Computed values

crystal  symmetry  system  theory  remark  result
monoclinic Ag1 Ba2 In2  C2/m  -  r2SCAN  -  lattice constant a 12.86 Å; lattice constant b 5.311 Å; lattice constant c 10.30 Å
trigonal Cu1 Sb1 Sn1  P3m1  -  rVV10  -  density of states within about 0.4 eV of the Fermi level 0.440 states/eV per atom; elastic constant C11 42.08 GPa; elastic constant C12 6.49 GPa; elastic constant C13 24.48 GPa; elastic constant C33 53.06 GPa; elastic constant C44 11.60 GPa
CsTlCu2Cl4  I222  (100) surface, 11.1 Å film  MACE-MPA-0+D3(BJ) (machine-learned potential)  -  surface energy 0.18 J/m2
tetragonal Cr1 Si2 Ti5  P4̄m2  -  r2SCAN  -  volume 14.7 Å³/atom
Ca2RhPd3Ge4  P-4m2  neutral Pd vacancy (4-fold site), 40-atom cell, from the pure elements  r2SCAN  -  formation energy 1.78 eV
Mo1 Se6 V1 W1  -  neutral Mo-on-Se antisite defect (Mo_Se) (next to 2 Mo and 1 W) in a sheet, 27-atom cell  PBEsol  doubtful: the moment doesn't fit the electron count, so bands are partly filled on this k-mesh  density of states within about 0.4 eV of the Fermi level 0.312 states/eV per atom; spin polarisation near the Fermi level -8.16 %; net spin moment of the cell 0.815 μB; largest spin moment on one atom 0.343 μB
tetragonal Ge1 Te1 U1(100) surface  I4/mmm  8.1 Å film  LDA  -  net magnetic moment 0.63 μB/atom
Nb4Ru5Zn  P4/mmm  -  vdW-DF2  -  calculated band gap 0.00 eV
tetragonal Au4 Pt1 Sc5(110) surface  P4/mmm  9.4 Å film  r2SCAN  -  surface energy 1.23 J/m2
L12 Pt₃Sn  Pm3̄m  -  WC  -  density of states within about 0.4 eV of the Fermi level 0.349 states/eV per atom
tetragonal Ga2 Ir3 Zn1(110) surface  P4/mmm  8.5 Å film  HSE06  -  work function 5.01 eV
Rh2ZnIn5  P42/m  neutral C interstitial, 32-atom cell, from the pure elements  HSE06  doubtful: it includes the strain energy of another functional's geometry  formation energy 3.49 eV
La8As3Se5  R-3m  Br substituting for Se (site 1 of 3), 1 in 10  vdW-DF3-opt1  -  density of states within about 0.4 eV of the Fermi level 0.493 states/eV per atom
hexagonal Nb3 S4  P6₃/m  Nb-site vanadium, 1 in 12  TM  doubtful: it includes the strain energy of another functional's geometry  substitution energy 0.44 eV
monoclinic As5 Ga4 In4 P3  Pm  neutral vacancy on the Ga sublattice (V_Ga) (site 3 of 4), 32-atom cell, from the pure elements  r2SCAN  -  formation energy 4.05 eV
CdZn3S3Se  Amm2  neutral S vacancy (next to 1 Cd and 3 Zn), 32-atom cell  r²SCAN+D3(BJ)  -  calculated widest gap near the Fermi level 1.911 eV; calculated gap between filled and empty levels 1.911 eV
tetragonal Bi1 La1 Y1  P4/nmm  neutral vacancy on the Y sublattice (V_Y), 24-atom cell  r2SCAN  -  mean outward shift of the defect site's first shell of neighbours -0.149 Å; largest shift of a host atom 0.412 Å
tetragonal Ag4 Ge3 Sc1 Sr2  P4̄m2  -  PET-MAD-S 1.6 (machine-learned potential)  -  volume 22.3 Å³/atom
rhombohedral Cu2 Ga1 Rh1 Sc4(101̄0) surface  R3̄m  6.6 Å film  PBEsol  -  density of states within about 0.2 eV of the Fermi level 0.691 states/eV per atom
monoclinic La1 O4 Sb1(001) surface  C2/c  8.2 Å film  optB88-vdW  -  ionization energy 5.82 eV
Ti5V3C4  Cm  neutral C vacancy (site 1 of 4), 36-atom cell, from the pure elements  HSE06  doubtful: it includes the strain energy of another functional's geometry  formation energy 2.92 eV
tetragonal Ge1 O4 Zr1  I4₁/amd  -  SCAN+rVV10  -  hole mass (harmonic mean over directions) 2.527 m_e
V2Cr2GaSe8  Imm2  -  vdW-DF-C09  -  net magnetic moment 0.68 μB/atom
Au1 Fe2 Pt1  -  (110) surface slab, about 8 Å thick, with Cu for the outermost Au  r2SCAN  -  net magnetic moment 1.66 μB/atom